{"compound": "single cobalt adatom on tantalum (110) subjected to 3% in-plane biaxial compression", "method": "r²SCAN+rVV10", "remark": "this method missed its lab check on metal adatoms; functionals disagree on its spin", "adsorption energy from the free atom (negative if bound) [eV]": -4.688}
{"compound": "isolated Pb adatom on a 1T-PtS2 monolayer", "method": "HSE06+D3(BJ)//r²SCAN+rVV10", "remark": "the same calculation in r2SCAN+rVV10 missed its lab check on metal adatoms", "adsorption energy from the free atom (negative if bound) [eV]": -1.699}
{"compound": "C adatom on Rh(111)", "method": "RPBE", "remark": "not checked against measurements", "adsorption energy from the free atom (negative if bound) [eV]": -6.999}
{"compound": "a single Mn adatom on Mo(211)", "method": "PBEsol", "remark": "the same calculation in r2SCAN+rVV10 missed its lab check on metal adatoms", "adsorption energy from the free atom (negative if bound) [eV]": -4.155}
{"compound": "one Ta atom adsorbed on the W(110) slab with an applied equibiaxial tensile strain of 1.5%", "method": "RPBE", "remark": "the same calculation in r2SCAN+rVV10 missed its lab check on metal adatoms", "adsorption energy from the free atom (negative if bound) [eV]": -6.863}
{"compound": "one Ni atom adsorbed on the Ru(0001) slab with an applied equibiaxial tensile strain of 1.5%", "method": "r²SCAN+rVV10", "remark": "this method missed its lab check on metal adatoms", "adsorption energy from the free atom (negative if bound) [eV]": -4.130}